[HSE06] Ti2WPd3Ge3 (No. 38): calculated band gap = 0.00 eV
[PBEsol] Ti2RhPtGa2 (P-6m2) (remark: without LO-TO splitting): top optical phonon = 299 cm-1
[PET-OMat-S (machine-learned potential)] YNi4Al (No. 65): lowest optical phonon at the zone centre (negative if imaginary) = 112.2 cm⁻¹
[PBEsol+D3(BJ)] GaAl3AsSb3 (No. 156), uniaxially strained by -1.2% along [0001]: energy relative to the unstrained cell = 1.336 meV/atom, uniaxial stress, positive in tension = -1.343 GPa
[HSE06] BaAl2SiSe6 (No. 1), +2.4% (010) biaxial strain: lattice constant a = 6.626 Å, lattice constant b = 6.506 Å, lattice constant c = 6.899 Å, density = 4.122 g/cm³, mean distance to the nearest neighbour = 2.438 Å, shortest distance from Ba to its first shell of neighbours = 3.486 Å
[r2SCAN] Mg5STe4 (No. 119): static permittivity = 7.3
[M11-L] Li3TaSe4 (No. 215): hole mass (harmonic mean over directions) = 1.981 m_e
[rVV10] WMo2S4Te2 (No. 8), uniaxially strained by +1% along [010] (remark: without LO-TO splitting): top optical phonon = 401 cm-1
[r²SCAN+D3(BJ)] Ga3InS6 (No. 146) (remark: doubtful): mean electronic relative permittivity = 8.979, long-wavelength refractive index (mean over directions) = 2.997
[revPBE0] Cu2NiSnO4 (No. 10): net moment = 0.25 μB/atom
[TPSS] MnHfF6 (No. 225): largest spin moment on one atom = 4.636 μB
[mBEEF] LiGeN (P63mc): volume = 11.9 Å³/atom
[r2SCAN] Mn2FeNi9 (No. 164) (remark: without LO-TO splitting): top optical phonon = 304 cm-1
[r2SCAN] β-cristobalite silica (No. 122), uniaxially strained by +2% along [100]: energy relative to the unstrained cell = 0.666 meV/atom, uniaxial stress, positive in tension = 1.266 GPa
[CAM-B3LYP] SnO2 (Pbca), +1% biaxial strain in the (001) plane (remark: doubtful: this method may have relaxed the cell to another structure than the given one): lowest optical phonon at the zone centre (negative if imaginary) = 70.10 cm⁻¹
[r²SCAN+D3(BJ)] tellurium disulfide (No. 5) (remark: doubtful: it relaxed to a cell whose proportions differ from the given one's by over 8%): lowest optical phonon at the zone centre (negative if imaginary) = 127.9 cm⁻¹
[SCAN] NaBeAs (No. 194): calculated band gap = 1.62 eV
[r2SCAN] HfAuCoZn (No. 216) (remark: not the ground state): density of states within about 0.2 eV of the Fermi level = 0.284 states/eV per atom, mean Fermi velocity = 5.620 10⁵ m/s, spin polarisation near the Fermi level = 42.00 %, largest spin moment on one atom = 1.774 μB
[MACE-MPA-0 (machine-learned potential)] AlB6N4P3 (No. 160) (remark: without LO-TO splitting): top optical phonon = 1074 cm-1
[MACE-MPA-0 (machine-learned potential)] CaAl2B2O7 (No. 155): shear modulus (Hill average) = 36.10 GPa, Young's modulus (Hill average) = 96.59 GPa, elastic constant C11 = 185.2 GPa, elastic constant C12 = 64.54 GPa, elastic constant C13 = 54.47 GPa, elastic constant C33 = 176.0 GPa
[LDA] Zr3Cu2NiGa3 (No. 189): density of states within about 0.2 eV of the Fermi level = 0.504 states/eV per atom
[r2SCAN] AgSnGaF6 (No. 143), +1.5% (0001) biaxial strain: volume = 13.9 Å³/atom
[HLE16] ZnAgGaTe3 (Cm) (remark: doubtful): mean electronic relative permittivity = 7.511, long-wavelength refractive index (mean over directions) = 2.741
[optPBE-vdW] IrCuZnSn (No. 119): volume = 15.7 Å³/atom